Computed values

orthorhombic AlIn$_2$N$_2$Sb (space group Imm2)
functional: DFT (PBE)
formation energy per atom: 0.02 eV per atom

rhombohedral SbSc$_3$O$_6$ (space group R3)
functional: SevenNet-l3i5+D3(BJ) (machine-learned potential)
formation energy per atom: -2.97 eV per atom